DFT results

the gas-phase reaction SnH3(OtBu) → SnH2(OtBu) + H | ωB97M-V//PBE0-D3(BJ) | BDE_298: 309.1 kJ/mol | reaction Gibbs energy, Δ_rG, at T = 298 K and p = 1 bar: 274 kJ/mol | reaction Gibbs energy, Δ_rG, at T = 500 K and p = 1 bar: 249 kJ/mol | reaction Gibbs energy, Δ_rG, at T = 700 K and p = 1 bar: 224 kJ/mol
the gas-phase reaction AsI3 → AsI2 + I | CCSD(T)//PBE0-D3(BJ) | BDE_298: 176.2 kJ/mol
gas-phase reaction AlCl2(OEt) → AlCl2 + OEt | ωB97M-V//PBE0-D3(BJ) (remark: not checked against measurements) | BDE_298: 470.7 kJ/mol | reaction Gibbs energy, Δ_rG, at T = 298 K and p = 1 bar: 419 kJ/mol | reaction Gibbs energy, Δ_rG, at T = 500 K and p = 1 bar: 381 kJ/mol | reaction Gibbs energy, Δ_rG, at T = 700 K and p = 1 bar: 343 kJ/mol
gas-phase reaction MoCpEt(CO)3 → MoCpEt(CO)2 + CO | ωB97M-V//PBE0-D3(BJ) (remark: this method missed its lab check) | BDE_298: 87.4 kJ/mol | reaction Gibbs energy, Δ_rG, at T = 298 K and p = 1 bar: 42 kJ/mol | reaction Gibbs energy, Δ_rG, at T = 500 K and p = 1 bar: 10 kJ/mol | reaction Gibbs energy, Δ_rG, at T = 700 K and p = 1 bar: -22 kJ/mol
gas-phase reaction WF6(NHMe2) → WF6 + HNMe2 | PBE0-D3(BJ) (remark: this method missed its lab check) | BDE_298: 60.1 kJ/mol | ΔrS(298 K, 1 bar): 176 J/(mol K)
gas-phase reaction InCl2(NHiPr) → InCl2 + NHiPr | CCSD(T)//PBE0-D3(BJ) (remark: not checked against measurements) | BDE_298: 270.2 kJ/mol
the gas-phase reaction Fe(Me-amd)3 → Fe(Me-amd)2 + Me-amd, Me-amd: N,N'-dimethylacetamidinato | ωB97M(2)//PBE0-D3(BJ) (remark: not checked against measurements; a ground state's spin is unsure) | BDE_298: 180.5 kJ/mol
gas-phase reaction GeMe2(NMe2)2 → GeMe(NMe2)2 + Me | CCSD(T)//PBE0-D3(BJ) | BDE_298: 327.2 kJ/mol
gas-phase reaction Ni(PF3)3 → Ni(PF3)2 + PF3 | CCSD(T)//PBE0-D3(BJ) | BDE_298: 153.6 kJ/mol
gas-phase reaction AlCl3(NHMe2) → AlCl3 + HNMe2 | CCSD(T)//PBE0-D3(BJ) | BDE_298: 182.3 kJ/mol
gas-phase reaction ZnMe(OSiH3) → Zn(OSiH3) + Me | ωB97M(2)//PBE0-D3(BJ) (remark: the same calculation in ωB97M-V missed its lab check) | BDE_298: 324.8 kJ/mol
the gas-phase reaction MoF5I → MoF5 + I | ωB97M-V//PBE0-D3(BJ) (remark: unsure, as CCSD(T) disagrees) | BDE_298: 19.9 kJ/mol | reaction Gibbs energy, Δ_rG, at T = 298 K and p = 1 bar: -24 kJ/mol | reaction Gibbs energy, Δ_rG, at T = 500 K and p = 1 bar: -55 kJ/mol | reaction Gibbs energy, Δ_rG, at T = 700 K and p = 1 bar: -84 kJ/mol
the gas-phase reaction Hf(OMe)3(OSiMe3) → Hf(OMe)3 + OSiMe3 | ωB97M-V//PBE0-D3(BJ) (remark: not checked against measurements) | BDE_298: 567.2 kJ/mol | reaction Gibbs energy, Δ_rG, at T = 298 K and p = 1 bar: 504 kJ/mol | reaction Gibbs energy, Δ_rG, at T = 500 K and p = 1 bar: 456 kJ/mol | reaction Gibbs energy, Δ_rG, at T = 700 K and p = 1 bar: 409 kJ/mol
gas-phase reaction Pb(NEt2)4 → Pb(NEt2)3 + NEt2 | r2SCAN-D4//PBE0-D3(BJ) (remark: not checked against measurements) | BDE_298: 62.0 kJ/mol
the gas-phase reaction AsMe2(SH) → AsMe2 + SH | r2SCAN-D4//PBE0-D3(BJ) (remark: not checked against measurements) | BDE_298: 265.1 kJ/mol
gas-phase reaction TaCl4I → TaCl3I + Cl | CCSD(T)//PBE0-D3(BJ) | BDE_298: 342.2 kJ/mol
the gas-phase reaction MoCl2(OH)3 → MoCl2(OH)2 + OH | CCSD(T)//PBE0-D3(BJ) (remark: not checked against measurements) | BDE_298: 293.9 kJ/mol
gas-phase reaction Ga(SMe)3 → Ga(SMe)2 + SMe | CCSD(T)//PBE0-D3(BJ) (remark: not checked against measurements) | BDE_298: 330.2 kJ/mol
gas-phase reaction Ba(hfac)2 → Ba(hfac) + hfac, hfac: hexafluoroacetylacetonato | ωB97M-V//PBE0-D3(BJ) (remark: not checked against measurements) | BDE_298: 479.9 kJ/mol | reaction Gibbs energy, Δ_rG, at T = 298 K and p = 1 bar: 422 kJ/mol | reaction Gibbs energy, Δ_rG, at T = 500 K and p = 1 bar: 378 kJ/mol | reaction Gibbs energy, Δ_rG, at T = 700 K and p = 1 bar: 333 kJ/mol
gas-phase reaction Si(NMe2)3(SMe) → Si(NMe2)3 + SMe | ωB97M-V//PBE0-D3(BJ) (remark: not checked against measurements) | BDE_298: 385.8 kJ/mol | reaction Gibbs energy, Δ_rG, at T = 298 K and p = 1 bar: 330 kJ/mol | reaction Gibbs energy, Δ_rG, at T = 500 K and p = 1 bar: 291 kJ/mol | reaction Gibbs energy, Δ_rG, at T = 700 K and p = 1 bar: 253 kJ/mol
the gas-phase reaction Mg(hmds)2 → Mg(hmds) + hmds, hmds: bis(trimethylsilyl)amido | r2SCAN-D4//PBE0-D3(BJ) (remark: not checked against measurements) | BDE_298: 387.7 kJ/mol
the gas-phase reaction Cu(acac)(CO) → Cu(acac) + CO, acac: acetylacetonato | r2SCAN-D4//PBE0-D3(BJ) (remark: this method missed its lab check) | BDE_298: 202.3 kJ/mol
gas-phase reaction InMe(NH2)2 → In(NH2)2 + Me | CCSD(T)//PBE0-D3(BJ) (remark: not checked against measurements) | BDE_298: 268.2 kJ/mol
gas-phase reaction V(O)Et3 → V(O)Et2 + Et | ωB97M(2)//PBE0-D3(BJ) | BDE_298: 217.1 kJ/mol